First-principles data

Calculations on the conversion of adsorbed Ti(CH3)Cl3 and adsorbed AlI2 into adsorbed Ti(CH3)Cl2 and adsorbed AlClI2 on Al-terminated Al3Ti(110) with optB88-vdW//rev-vdW-DF2 (remark: this method puts whole depositions too far uphill) yield a reaction energy with each species adsorbed separately of 0.28 eV. Calculations on the (Ge(La) + N(O)) complex in hexagonal lanthana (charge +3, spin 1/2, on the O site with 4 La at a mean 2.39 Å, about C1 symmetry, nucleus: N with 1 O at 1.35 Å, 1 Ge at 1.91 Å and 2 La at 2.71 to 2.86 Å, part of the defect and with the most spin) with HSE yield an a_iso(¹⁴N) of 28.0 MHz, a nitrogen-14 anisotropic hyperfine parameter (A∥ − a)/2 of 33.0 MHz, an atomic spin population (Voronoi partitioning) of 0.637 electrons, a s contribution to the site's PAW-sphere spin magnetisation of 0.018 electrons and a site-projected net spin of p character (PAW sphere) of 0.418 electrons.